Computed values

Formula, Symmetry, Method, Result
C16H13BrO2S, P-1, r2SCAN+rVV10, average volume of carbon atoms by Bader partitioning 10.4 Å³; average volume of hydrogen atoms by Bader partitioning 6.3 Å³; average volume of oxygen atoms by Bader partitioning 16.1 Å³; average volume of sulfur atoms by Bader partitioning 16.4 Å³; average volume of bromine atoms by Bader partitioning 33.2 Å³
MnAu7In2Sb2, I4/mmm, r2SCAN, average volume per atom 22.3 A^3/atom
LaNiAl11 intermetallic, "C2/m, #12", r2SCAN, dNN(Ni–Al) 2.55 Å; smallest aluminum–aluminum separation d_min 2.57 Å; dNN(La–Al) 3.30 Å
cesium sodium antimonide Cs3Na2Sb4, "C2/m, #12", r2SCAN+rVV10, calculated VBM–CBM gap 0.00 eV
copper molybdenum selenide CuMo6Se6, "C2/m, #12", r2SCAN+rVV10, ratio of absorption cross-section to particle volume for a small sphere suspended in water at wavelengths of 400 to 700 nm 6.0 μm²/μm³; ratio of absorption cross-section to particle volume for a small sphere suspended in water at wavelengths of 700 to 1350 nm 1.7 μm²/μm³
CuGaAl4 intermetallic, "C2/m, #12", r2SCAN, main component Vzz of the EFG tensor at Cu 0.69 ×10²¹ V/m²; EFG asymmetry parameter η at the Cu site 1; magnitude of the Cu quadrupole coupling constant 3.69 MHz; highest pure quadrupole resonance frequency of copper 2.13 MHz; main component Vzz of the EFG tensor at Ga -3.31 ×10²¹ V/m²; EFG asymmetry parameter η at the Ga site 0.81
La8IrPt2, C2/m, r2SCAN, total spin magnetic moment with spin-orbit coupling 1.08 μB per formula unit
RuRh3Al4 intermetallic, "Pmmm, #47", r2SCAN, absorptive part ε2 of the interband dielectric function averaged from 800 to 2500 nm 19